Computed values

With PBE+D3(BJ), we obtain for trigonal ordered GaTe$_{0.5}$Se$_{0.5}$ (space group P3m1) a heat of formation of -0.42 eV per atom.

With MACE-MPA-0 (machine-learned potential), we obtain for monoclinic ordered Ga$_{0.5}$Al$_{0.5}$As (space group Cm) a heat of formation of -0.42 eV per atom.

With PBE, we obtain for monoclinic AsFPSb$_2$ (space group C2/m) a heat of formation of -0.46 eV per atom.

With PBE+D3(BJ), we obtain for rhombohedral CdCl$_2$ (space group R$\bar{3}$m) a heat of formation of -1.21 eV per atom. In the lab, it shows a formation enthalpy of -389 kJ/mol, or -1.344 eV/atom (298 K).

Calculations on wurtzite GaN (space group P6$_3$mc) with PBE yield a heat of formation of -0.47 eV per atom. As measured, GaN (P63mc) has a formation enthalpy of -37.7 kcal/mol (N2 equilibrium pressure).

With LDA, we obtain for a nanosheet of monoclinic S$_3$Sb$_4$SeTe$_2$ (space group Pm) (1 monolayer) (remark: doubtful: it includes the strain energy of another functional's geometry) a heat of formation of -0.15 eV per atom.

With PET-OMat-S (machine-learned potential), we obtain for trigonal AlIn$_2$NP$_2$ (space group P3m1) a heat of formation of -0.17 eV per atom.

Calculations on monoclinic Au$_4$Br$_2$ClN$_3$ (space group C2) with SCAN (remark: doubtful: it includes the strain energy of another functional's geometry) yield a heat of formation of 0.77 eV per atom.

With PBE, we obtain for trigonal AlN$_2$Y (space group P3m1) (remark: doubtful: it includes the strain energy of another functional's geometry) a heat of formation of -1.28 eV per atom.

Calculations on tetragonal CuW (space group P4/mmm) with PET-OMAD-S (machine-learned potential) yield a heat of formation of 0.32 eV per atom.

Calculations on trigonal CHfN$_3$Zr$_3$ (space group P3m1) with LAK (remark: doubtful: it includes the strain energy of another functional's geometry) yield a heat of formation of -1.54 eV per atom.

With PBE+D3(BJ), we obtain for In2Ga3P5 (space group Imm2) (remark: doubtful: it includes the strain energy of another functional's geometry) a heat of formation of -0.30 eV per atom.

With LDA, we obtain for CeFe2Si2 (space group I4/mmm, tetragonal) a heat of formation of -0.75 eV per atom.

With PET-OMat-S (machine-learned potential), we obtain for rhombohedral CNb$_3$P$_5$Ta$_3$ (space group R32) a heat of formation of -0.41 eV per atom.

Calculations on monoclinic Ge$_2$Ni$_3$Pt$_3$Si (space group Pm) with PBEsol yield a heat of formation of -0.46 eV per atom.

With MACE-MPA-0 (machine-learned potential), we obtain for monoclinic Al$_7$As$_4$BSb$_4$ (space group Pm) a heat of formation of -0.12 eV per atom.